Simulation summary

| Crystal | Space group | Method | Remark | Energy of formation [eV/atom] |
|---|---|---|---|---|
| In2GaAlO6 | Cm | LDA | doubtful: it includes the strain energy of another functional's geometry | -2.13 |
| trigonal SiSSe | P3m1, #156 | r2SCAN+D3(BJ) | - | -0.53 |
| tetragonal cesium cobalt bromide Cs3CoBr5 | I4/mcm, #140 | PBEsol | - | -1.45 |
| tetragonal strontium ruthenium lead oxide Sr2RuPbO6 | P4/mmm, #123 | r2SCAN | doubtful: it includes the strain energy of another functional's geometry | -1.92 |